Formula	Symmetry	System	Method	Result
AuPdCo6In4	P3m1	-	vdW-DF2	density of states within about 0.4 eV of the Fermi energy 1.153 states/eV per atom; DOS spin polarization near EF -60.76 %; maximum local spin moment 1.663 μ_B
monoclinic Cu2ZnSnS3Se	Cc	-	v2-sregTM	density of states within about 0.4 eV of the Fermi energy 0.296 states/eV per atom
monoclinic NbPt3 intermetallic	P21/m	at 15 gigapascals	r²SCAN	density of states within about 0.4 eV of the Fermi energy 0.454 states/eV per atom
tetragonal Ta3Pb intermetallic	I-42m	-	HISS	density of states within about 0.4 eV of the Fermi energy 0.422 states/eV per atom
orthorhombic NbCo6Ti5 intermetallic	Cmmm	-	PBEsol	density of states within about 0.4 eV of the Fermi energy 1.165 states/eV per atom; DOS spin polarization near EF 10.30 %; isotropic shear modulus μ (Hill approximation) 46.40 GPa; modulus of elasticity (Hill average) 128.3 GPa; maximum local spin moment 0.879 μ_B; VRH Poisson's ratio 0.382
orthorhombic silver boride (Ag2B)	Immm	at 4 gigapascals	r²SCAN	density of states within about 0.4 eV of the Fermi energy 0.397 states/eV per atom
monoclinic AgTe2O5	C2/c	-	PBEsol+D3(BJ)	density of states within about 0.4 eV of the Fermi energy 0.244 states/eV per atom
HfZrTi2Te8	P2/m	-2.25% uniaxial strain along [100]	r²SCAN+D3(BJ)	density of states within about 0.4 eV of the Fermi energy 0.373 states/eV per atom; strain-induced change in total energy 3.791 meV per atom; stress along the uniaxial loading direction (positive for tension) -1.861 GPa